First-principles data

Calculations on a Ga atom (bonded to 1 H at 1.68 Å and 3 N at 1.91 to 1.93 Å; bonded to the added H; 0.9 Å into the GaN from the interface at the Ga face (0001) of GaN) at an N vacancy with added H (charge 0; 0.9 Å into the GaN from the interface at the Ga face (0001) of GaN) in a stack of epitaxial Al0.25Ga0.75N on GaN(0001) with no misfit strain relaxation with HSE06 (remark: one small model of the interface; the alloy is an ordered stand-in) yield a net charge on Ga from ground-state IAO population analysis of 0.79 e.
With r²SCAN molecular dynamics, we obtain for one impact of a neutral 25 eV Ar atom on initially bare monoclinic HfO2(-111), after adding 10.7 HCl per nm² (normal incidence, impact parameters 1.65 Å to Cl (1.4 Å deep) and 0.67 Å to H (4.0 Å deep), slab at 0 K, depth measured from the topmost host atom, positive inward) (remark: the total energy wasn't well conserved; one trajectory, not a mean) a ΔPE at 1.2 fs of -0.01 eV, a ΔPE at 7.1 fs of 0.03 eV, a ΔPE at 13 fs of 0.19 eV, a ΔPE at 18.9 fs of 0.49 eV, a ΔPE at 24.9 fs of 0.65 eV and a ΔPE at 30.9 fs of 0.47 eV.
With ωB97X-D3(BJ), we obtain for the SiCl2(NH2)2 + NH3 → SiCl(NH2)3 + HCl TS (protolysis, gas phase) (along the singlet reaction coordinate) a r(Si–Cl) for the bond being broken of 3.36 angstrom, a breaking-bond Si-Cl MBO of 0.10, a r(H–N) for the bond being broken of 1.29 angstrom, a breaking-bond H-N MBO of 0.42, a length of the developing silicon–nitrogen bond of 1.78 angstrom and a Mayer bond order of the developing silicon–nitrogen bond of 0.98.
Calculations on one Si atom on free-standing graphene with a six-atom hole (one ring) with r²SCAN+rVV10 (remark: not checked against measurements; roughly relaxed, and needn't be a minimum or a saddle) yield an E − E_free atom with the atom fixed at the bottleneck of the widest channel of -4.72 eV.
Calculations on an O vacancy with added H near the interface of orthorhombic Hf0.5Zr0.5O2(100) on amorphous SiO2 (0.7 Å into the orthorhombic Hf0.5Zr0.5O2 from interface 1) with HISS (remark: one site in one model; the defect moves or rebonds away from this site; the passivant doesn't stay bonded at the defect; includes a wider rearrangement of the stack; its depth differs with its charge; not checked against measurements) yield a binding energy (positive if bound) relative to a free H atom (Fermi level at mid-gap of orthorhombic Hf0.5Zr0.5O2) of 3.07 eV.
Calculations on the reaction Ru(PhEt)* → Ru(cyclo[C(CH2CH2)CHCHCHCHCH])* + H* on Ru(10-15) precovered with 13.3 O per nm² (1.35 nm² cell, PhEt: ethylbenzene) with harmonic transition-state theory on RPBE//rev-vdW-DF2 (remark: the layer rearranges into a higher form than its reference, and a lower one may exist; the surface itself rearranges; the search may have missed a lower arrangement of the layer) yield a log10 k_b (s⁻¹ per site, unit coverages) at 300 °C of 1.7.
With r²SCAN on HSE06 geometries, we obtain for the complex formed by a Ta dopant on a Hf site and a N dopant on an O site (TaHf–NO) in HZO (space group Pc) (polar orthorhombic phase, Hf and Zr in alternate (001) planes, charge -1, spin 1/2, on the O site with 2 Hf and 2 Zr at a mean 2.19 Å, about C1 symmetry, nucleus: O with 1 Hf at 2.13 Å, 2 Zr at 2.13 to 2.19 Å and 1 Ta at 2.24 Å, 2.24 Å from the atom with the most spin) (remark: in a test radical the isotropic part was over 25% off the all-electron value) a ¹⁷O Fermi contact term of -3.93 MHz and a ¹⁷O anisotropic HFCC A_aniso (A∥ = A_iso + 2A_aniso) of -4.14 MHz.
With rev-vdW-DF2, we obtain for the band of the Si-O stretch of OH bonded to Si (mixed with the motion of the slab's own bonds; the lower in wavenumber of 2 such; 2 modes per cell) at the reacting site after the step O-H* + O-HfBr3* → (O)2HfBr2* + HBr (earlier: HfBr4 binds at O-H and loses Br as HBr) on amorphous SiO2 with 4.1 OH per nm² (1.5 nm² cell) (remark: such values missed their lab check in r2SCAN+rVV10; one small patch, and a learned potential made the glass; the product may have lower forms) an intensity-weighted average harmonic wavenumber of 933 1/cm.
With r²SCAN+rVV10, we obtain for the etch step F2(g) → F (on a further Ge and a further Si) + F (on the site's neighbour Si), with the surface's Ge-Si parted (the first reaction of F2 near the Ge-Si dimer bond of (*Ge)(*Si)(*SiF)GeF) on F/Si0.5Ge0.5(100)-(2×1) at a coverage of one F on each dimer atom (at a site with one Ge that starts bonded to F at 1.75, Si at 2.40, Si at 2.47 and Ge at 2.44 Å, 1.22 nm² cell) (remark: one random arrangement of the alloy; the saddle may be that of another motion) an out-of-plane dipole change per cell at the transition state (relative to the surface before reaction, positive outwards) of 0.06 e Å, a q_Hirshfeld(reacting Ge, TS) of 0.18 e and a q_Hirshfeld(reacting Si, TS) of 0.20 e.
Calculations on In2O3 (Ia-3) with Ce on 3.12% of the In sites (9.5×10²⁰ cm⁻³) (periodic array of neutral dopants, site beside 6 O, at the undoped r2SCAN lattice, site symmetry 2, no spin-orbit coupling) with TASK on r²SCAN geometries (remark: not checked against measurements; another form is close in energy, and other methods may prefer it; dopant states pin the Fermi level, so the carrier count is an estimate) yield an impurity scattering potential for electrons (rms matrix element times cell volume) at q = 0.62 Å⁻¹ and 1.21 eV from the conduction band edge of 64 eV Å³.
Calculations on a Si dangling bond (backed by two Si and one O) near the interface of HfO2 on Si(001) (0.4 Å into the Si from interface 1, the upper (001) face of Si against HfO2, total charge 0, reaction: Si-H + NH3 → Si-NH2 + H2) with HSE06 (remark: one path at one site in one model; the products have a lower arrangement; not checked against measurements) yield a reverse reaction barrier of 1.46 eV and an E_FS − E_IS of -0.01 eV.
Calculations on polar orthorhombic (Pca21) HfO2 with Sc on 6.25% of the cation sites and compensating vacancies on 1.56% of the O sites ((001) film at -2% biaxial strain, one quasi-random Hf30Sc2O63 cell, uniform polarization reversal through the tetragonal structure) with r2SCAN (remark: the same calculation in r2SCAN+rVV10 missed its lab check; real films switch at far lower fields) yield an intrinsic coercive field from max. dE/dP along the path, forward switching of 16.3 MV/cm and an intrinsic coercive field from the maximum slope of the switching path, backward of 15.5 MV/cm.
With r2SCAN, we obtain for a vacancy of As next to interstitial H in zinc-blende GaAs (space group F-43m) (charge 0, Cs symmetry, local vibrational mode: the highest of 3, mainly a stretch of Ga-H) (remark: the cell may be too small) a proportion of the vibrational mode's kinetic energy localised on the hydrogen of the defect of 0.99 and a vibration angle of the defect's H atom from a ⟨111⟩ direction of 7 deg.
With DD-PBE0 on HSE06 geometries, we obtain for the complex formed by a Ga dopant on a Zr site and a F dopant on an O site (GaZr–FO) in monoclinic zirconium dioxide (space group P21/c) (charge +1, spin 1/2, on the O site with 3 Zr at a mean 2.09 Å, about C1 symmetry, nucleus: Ga with 5 O at 1.90 to 2.12 Å, part of the defect, 2.12 Å from the atom with the most spin) (remark: a lower, rearranged state exists) a net unpaired spin inside the atomic Voronoi polyhedron of -0.008 electrons.
Calculations on fluorine in-diffusion at the Al-terminated (001) surface of θ-CuAl2 (fluorine coverage 1.4 nm⁻², from the most favorable site on the surface to the most favorable one at most 2.15 Å beneath it) with BEEF-vdW + harmonic transition-state theory on rescaled rev-vdW-DF2 geometries and vibrations (remark: not checked against measurements; not fully relaxed) yield a lg(k/s⁻¹) at 200 °C of -11.6, a lg(k/s⁻¹) at 300 °C of -7.4 and a lg(k/s⁻¹) at 400 °C of -4.4.
With HSE06 on r²SCAN geometries, we obtain for a Ga atom (bonded to 4 O; 3.52 Å from the defect) at an O vacancy (charge +2; the missing O was bonded to 1 Ga and 3 Zn; nearest metals Zn at 2.3 Å, Zn at 2.4 Å, Zn at 2.7 Å, Ga at 3.0 Å and Ga at 3.5 Å) in amorphous Ga-Zn oxide (Ga:Zn = 1:2) (remark: such values missed their lab check; a learned potential made the glass) a nuclear quadrupole coupling constant C_Q of ⁷¹Ga of 18.9 MHz.
Calculations on an isolated W adatom on Cu(100) covered with 0.25 ML of O with PBEsol (remark: the same calculation in r2SCAN+rVV10 missed its lab check on metal adatoms; the adatom is metastable, as it's lower once it enters or rearranges the surface; the added element's arrangement is assumed) yield an adsorption energy relative to the free atom (negative = bound) of -3.281 eV.
Calculations on the gas-phase ligand exchange PtH(CH3)2Cp + AlH3 → PtH2(CH3)Cp + AlH2(CH3) with PBE0-D3(BJ)//ωB97X-D3(BJ) (remark: not checked against measurements) yield a 298 K enthalpy of the transition structure for elementary step 1 of 2 on the singlet PES relative to infinitely separated reactants of 21.6 kJ mol⁻¹.
With r2SCAN, we obtain for a Zn atom (bonded to 3 O and 1 H; to 4 O without the defect; 1.75 Å from the defect) at interstitial H (charge -1; as H on metal; nearest metals Zn at 1.7 Å, Zn at 1.7 Å, Zn at 1.7 Å, Zn at 3.3 Å and Zn at 3.4 Å) in non-crystalline In-Zn oxide of metal composition In:Zn = 1:5 (remark: not checked against measurements; a learned potential made the glass; usually not the lowest form at this charge; without the cell's charged background, about 0.2 eV higher per unit of positive charge; with the core hole its sign may differ) an initial-state Zn 1s core-level shift (CLS) from the mean Zn binding energy in the defect-free film of 0.49 eV and a defect-induced initial-state shift in the Zn 1s binding energy of the same atom of 0.48 eV.
With HSE06, we obtain for O_i near the a-Al2O3/a-InGa3Zn2O8 interface (a-InGa3Zn2O8, 2.2 Å from interface 1, neighbours 1 Al + 1 In + 1 Zn at q = +2, 2 Al + 1 Ga + 1 Zn at q = -2) (remark: one site in one model; the defect moves or rebonds away from this site) a spin-only total magnetic moment of the supercell, charge state +2 of 2 μ_B, a shortest bond length of the O atom, to Al, charge state +2 of 1.765 angstrom, an IAO-based partial atomic charge on O at total charge +2 of -1.02 e and a largest Hirshfeld-projected spin on any one atom, an O atom, charge state +2 of 0.99 μ_B.
Calculations on the band of the Ga-O stretch of OH bonded to Ga (the higher in wavenumber of 2 such; one mode per cell) at the reacting site before the step O-H* + WF6 → O-WF5* + HF on a-InGaZnO4 with 6.9 surface OH sites per nm² (in-plane cell area of 1.2 nm²) with PBEsol (remark: such values missed their lab check in r2SCAN+rVV10; one small patch, and a learned potential made the glass) yield a wave number (harmonic) of 669 1/cm.
Calculations on an O atom (bonded to 1 In and 3 Zn; 3.37 Å from the defect) at an O vacancy (charge 0; the missing O was bonded to 4 Zn; nearest metals Zn at 1.6 Å, Zn at 1.8 Å, Zn at 1.9 Å, Zn at 2.1 Å and Zn at 3.5 Å) in non-crystalline In-Zn oxide of metal composition In:Zn = 1:3 with r2SCAN (remark: not checked against measurements; a learned potential made the glass; with the core hole its sign may differ) yield an initial-state O 1s core-level shift (CLS) from the mean O binding energy in the defect-free film of -0.07 eV and a defect-induced initial-state shift in the O 1s binding energy of the same atom of -0.04 eV.
Calculations on a substitutional Co dopant (CoC) in carbon (space group Fd-3m) (charge +1, atom: C with 4 C at 1.51 to 1.55 Å, 2.6 Å from the defect) with PBEsol ΔSCF on r²SCAN geometries (remark: such values missed their lab check; one k-point can split like atoms by about 0.3 eV) yield a C 1s core-level shift relative to the perfect crystal of 0.80 eV.
Calculations on the reaction CHC* → C2* + H* on Al-terminated NiAl(100) with harmonic transition-state theory on r²SCAN+rVV10//rev-vdW-DF2 (remark: the same calculation in rev-vdW-DF2 missed its lab check on barriers) yield a log10 of the rate constant of the forward reaction in s⁻¹ at 200 °C of 1.7, a log10 of the rate constant of the forward reaction in s⁻¹ at 300 °C of 3.8, a log10 of the rate constant of the forward reaction in s⁻¹ at 400 °C of 5.2 and a log10 k_b (s⁻¹ per site, unit coverages) at 300 °C of 5.0.